When AgAuBr2Cl2 (P-1) (-4.5% biaxial strain in the (001) plane, other dimensions held) is calculated with r²SCAN+D3(BJ), the lowest optical phonon at the zone centre (negative if imaginary) is 30.68 cm⁻¹.
We ran PET-OMAD-S (machine-learned potential) on Pb6SeTe5 (C2/m, No. 12) and found that its lowest optical phonon at the zone centre (negative if imaginary) is 24.12 cm⁻¹, its mean lattice thermal conductivity at 300 K is 1.308 W/(m K) and its mean lattice thermal conductivity at 300 K with a single isotope of each element is 1.310 W/(m K).